Simulation summary

[r2SCAN] C (Fd-3m), relaxed [100] tensile loading at a fixed hydrostatic pressure of 8 GPa, with the pressurized crystal as the stress and strain reference: d(C–C) (most elongated C–C bond, tensile strain ε = 27.5%) = 1.690 Å, d(C–C) (most elongated C–C bond, tensile strain ε = 30%) = 1.708 Å, d(C–C) (most elongated C–C bond, tensile strain ε = 32.5%) = 1.726 Å, d(C–C) (most elongated C–C bond, tensile strain ε = 35%) = 1.745 Å, d(C–C) (most elongated C–C bond, tensile strain ε = 37.5%) = 1.764 Å, d(C–C) (most elongated C–C bond, tensile strain ε = 40%) = 1.784 Å
[PBEsol ΔSCF on r2SCAN geometries] 4H-SiC, P-on-Si substitution complexed with a Si vacancy, 4H polytype, charge -3, on the Si site with 4 C at 1.88 to 1.89 Å and the Si site with 4 C at 1.89 to 1.90 Å, atom: C with 3 Si at 1.77 Å, 2.1 Å from the defect (remark: such values missed their lab check): C 1s binding energy shift with respect to the corresponding site in the pristine bulk = -2.89 eV, ΔEB(C 1s) relative to the perfect-crystal C site average = -2.92 eV
[ωB97M-V//ωB97X-D3(BJ)] gas-phase EI fragmentation pathway Fe(CO)4(OH2) + e⁻ → [Fe(CO)3(OH2)]⁺ + CO + 2e⁻ (remark: not checked against measurements; far from the other functionals; the double hybrid and the other functionals disagree; a ground state's spin is unsure): thermochemical onset at 0 K = 6.93 eV
[RPBE//rev-vdW-DF2] reaction Rh(CH2CHCHCH2)Cp(g) + 9 NH3(g) → Rh(s) + 9 HCN(g) + 29/2 H2(g) (remark: this method missed its lab check, putting depositions too far uphill): ΔE_elec of reaction = 17.03 eV, ΔrG at 200 °C, pi = 1 bar for every gas = 5.10 eV, ΔrG at 300 °C, pi = 1 bar for every gas = 3.31 eV, ΔrG at 400 °C, pi = 1 bar for every gas = 1.47 eV